Simulation summary

Calculations on As substituting for N in Mn3AuN [Pm-3m] (1 in 8) with r2SCAN+rVV10 (remark: not the ground state) yield a density of states within about 0.4 eV of the Fermi level of 0.293 states/eV per atom, a spin polarisation near the Fermi level of -15.80 %, a net spin moment of the cell of 87.96 μB and a largest spin moment on one atom of 3.554 μB.